Simulation summary

We ran SevenNet-l3i5 (machine-learned potential) on ZrRuFeSn (P-43m, cubic) and found that its bulk modulus is 178 GPa.
When Ti4MnPd3 (P4/mmm, tetragonal) is calculated with MACE-MPA-0 (machine-learned potential), the bulk modulus is 152 GPa.
We ran SevenNet-0 (machine-learned potential) on Li6PO5I (F-43m, cubic) and found that its bulk modulus is 51 GPa.
When Pd8Sn2Bi (C2/m) is calculated with SevenNet-0 (machine-learned potential), the bulk modulus is 118 GPa.
We ran DFT-PBEsol on Sb (Pm-3m) and found that its bulk modulus is 63 GPa. Experimentally, Sb (R-3m) has a bulk modulus of 42 GPa (298 K).
We ran PET-OMat-S (machine-learned potential) on Rh2CoNiAl4 (P4mm) and found that its bulk modulus is 175 GPa.
When Zr2TiMoSi4 (Pm, monoclinic) is calculated with MACE-MPA-0 (machine-learned potential), the bulk modulus is 155 GPa.
We ran SevenNet-l3i5 (machine-learned potential) on ordered CdS0.5Se0.5 (P3m1, trigonal) and found that its bulk modulus is 50 GPa.
We ran DFT-PBEsol on Sr3Cd2P4 (C2/m) and found that its bulk modulus is 55 GPa.
When Ni5Al6 (Immm, orthorhombic) is calculated with DFT-PBEsol, the bulk modulus is 155 GPa.
When ScMn2Al4 (I4/mmm) (on the lattice of ScMn2Ga4) is calculated with DFT-r2SCAN, the bulk modulus is 88 GPa.
We ran DFT-r2SCAN on LuFeNSe (P4/mmm, tetragonal) (remark: not the ground state; doubtful) and found that its bulk modulus is 112 GPa.
We ran rev-vdW-DF2 on SnO (Pnma) and found that its bulk modulus is 18 GPa. When SnO (P4/nmm) is measured, the bulk modulus is 35 GPa.
We ran MACE-MPA-0 (machine-learned potential) on LiAgC2 (P-6m2) and found that its bulk modulus is 63 GPa.
We ran SevenNet-l3i5 (machine-learned potential) on Ni3AuCu2Sn2 (Amm2, orthorhombic) and found that its bulk modulus is 130 GPa.
We ran MACE-MPA-0 (machine-learned potential) on CaCoNiSiGe (P4mm, tetragonal) and found that its bulk modulus is 98 GPa.
We ran DFT (LDA) on FeNi4 (I4/m, tetragonal) and found that its bulk modulus is 249 GPa.
We ran DFT-PBEsol on CuBiTe (C2/c, monoclinic) and found that its bulk modulus is 44 GPa.
We ran PET-MAD-S 1.6 (machine-learned potential) on B7AlAs2Sb6 (Pm, monoclinic) and found that its bulk modulus is 97 GPa.
When MnPt2Ni3 (Pmmm) is calculated with PET-OMat-S (machine-learned potential), the bulk modulus is 176 GPa.
We ran DFT-PBEsol on LiGa2PSe2 (I-4m2) and found that its bulk modulus is 50 GPa.
We ran rVV10 on Nb3S2 (I4/mmm) and found that its bulk modulus is 76 GPa.
We ran DFT-PBEsol on Ni5Au (P4/mmm) and found that its bulk modulus is 214 GPa.
When MnFe2Al4 (R-3m) is calculated with PET-OMat-S (machine-learned potential), the bulk modulus is 124 GPa.